formula, symmetry, case, method, remark, result
stibnite (Sb2S3), -, "boron incorporated on the antimony sublattice, 4c site, 6 sulfur neighbours, average distance 2.84 Å, chemical potentials fixed at the pure-element values", HSE06 hybrid DFT, not checked against measurements, E_form (EF at midgap) 0.30 eV; most stable charge state with the Fermi level at midgap 0.00 e; formation energy E_f of the defect with charge 0 for a Fermi level at the top of the valence band 0.30 eV
ordered Ga0.5Al0.5Sb, P-4m2, "magnesium at an interstitial site, atomically ordered alloy, each species in equilibrium with its pure elemental phase", rev-vdW-DF2 with HSE06 band edges, a lower state may be missing; the guest may have taken a host atom's site; not checked against measurements, E_form (EF at midgap) 0.82 eV; most stable charge state with the Fermi level at midgap 0.00 e
Ge4Se3S, P-1, "Y on Ge's site, an ordered alloy, on the 2i site with 1 S + 2 Se neighbours at a mean 2.53 Å, with the pure elements as reservoirs", rev-vdW-DF2 with HSE06 band edges, not converged with the cell's size; not checked against measurements, E_form (EF at midgap) -3.21 eV; most stable charge state with the Fermi level at midgap 1 e
ordered Mg0.125Zn0.875Se, F-43m, "scandium incorporated on the zinc sublattice, at the 4b lattice site of an ordered alloy, with 4 selenium neighbours averaging 2.47 Å from the site, atoms exchanged with the pure elemental phases", HSE06 hybrid DFT, a hybrid suits this metal reservoir poorly; not checked against measurements, E_form (EF at midgap) -1.75 eV; most stable charge state with the Fermi level at midgap 1 e; formation energy E_f of the defect with charge +1 for a Fermi level at the top of the valence band -3.00 eV
rhombohedral BaTiO3, -, "bismuth incorporated on the titanium sublattice, chemical potentials referenced to the elemental phases", HSE06 hybrid DFT, a hybrid suits this metal reservoir poorly; not checked against measurements, E_form (EF at midgap) 8.04 eV; most stable charge state with the Fermi level at midgap 1 e; formation energy E_f of the defect with charge +1 for a Fermi level at the top of the valence band 5.96 eV; formation energy E_f of the defect with charge -1 for a Fermi level at the top of the valence band 10.18 eV
hexagonal La2O3, P-3m1, "Ca on La's site, with the pure elements as reservoirs", HSE06 hybrid DFT, a hybrid suits this metal reservoir poorly; not checked against measurements, E_form (EF at midgap) 2.14 eV; most stable charge state with the Fermi level at midgap -1 e; formation energy E_f of the defect with charge +1 for a Fermi level at the top of the valence band 2.45 eV; formation energy E_f of the defect with charge -1 for a Fermi level at the top of the valence band 4.76 eV
ordered In0.25Al0.75P, P-43m, "nickel incorporated on the aluminum sublattice, atomically ordered alloy, each species in equilibrium with its pure elemental phase", HSE06 hybrid DFT, a hybrid suits this metal reservoir poorly; not checked against measurements, E_form (EF at midgap) 1.73 eV; most stable charge state with the Fermi level at midgap -1 e; formation energy E_f of the defect with charge 0 for a Fermi level at the top of the valence band 2.34 eV; formation energy E_f of the defect with charge -1 for a Fermi level at the top of the valence band 2.93 eV; formation energy E_f of the defect with charge -2 for a Fermi level at the top of the valence band 5.00 eV
inverse spinel Zn2SnO4, P4122, "silver at an interstitial site, chemical potentials referenced to the elemental phases", rev-vdW-DF2 with HSE06 band edges, a lower state may be missing; not checked against measurements, E_form (EF at midgap) 2.70 eV; most stable charge state with the Fermi level at midgap 1 e
HfSiO4, I41/amd, "Ta on Si's site, with the pure elements as reservoirs", rev-vdW-DF2 with HSE06 band edges, not converged with the cell's size; not checked against measurements, E_form (EF at midgap) 2.29 eV; most stable charge state with the Fermi level at midgap 1 e
ordered Ga0.75Al0.25P, P-43m, "cobalt incorporated on the aluminum sublattice, atomically ordered alloy, each species in equilibrium with its pure elemental phase", r2SCAN with HSE06 band edges, not checked against measurements, E_form (EF at midgap) 1.65 eV; most stable charge state with the Fermi level at midgap -1 e
Mg3CdTe4, P-43m, "Cr on Cd's site, an ordered alloy, with the pure elements as reservoirs", r2SCAN+rVV10 with HSE06 band edges, not checked against measurements, E_form (EF at midgap) 1.22 eV; most stable charge state with the Fermi level at midgap 0.00 e
ordered GeSe0.25S0.75, P-1, "carbon at an interstitial site, atomically ordered alloy, each species in equilibrium with its pure elemental phase", HSE06 hybrid DFT, a lower state may be missing; not checked against measurements, E_form (EF at midgap) 3.03 eV; most stable charge state with the Fermi level at midgap -2 e; formation energy E_f of the defect with charge +2 for a Fermi level at the top of the valence band 2.63 eV; formation energy E_f of the defect with charge +1 for a Fermi level at the top of the valence band 3.01 eV; formation energy E_f of the defect with charge 0 for a Fermi level at the top of the valence band 3.42 eV; formation energy E_f of the defect with charge -2 for a Fermi level at the top of the valence band 4.67 eV